Simulation summary

Crystal  Symmetry  Case  Method  Remark  Result
ordered PtS₀.₅Se₁.₅  -  isolated sheet  WC  -  computed widest gap near the Fermi level 1.373 eV; computed gap between filled and empty levels 1.373 eV
tetragonal Mg₅ZnO₆ (magnesium zinc oxide)  P-4m2  (110) surface plane, 7.9 Å film  HSE06 hybrid DFT  -  computed band gap 3.40 eV
monoclinic Hf₃CoGa₃ intermetallic  C2/m  (100) surface plane, 9.3 Å film  HSE06 hybrid DFT  doubtful: it includes the strain energy of another functional's geometry  surface energy 2.00 J/m²
hexagonal ordered LiBaP₀.₅Sb₀.₅  P-6m2  (11-20) surface plane, 7.0 Å film  DFT (PBEsol)  -  surface energy 0.73 J/m²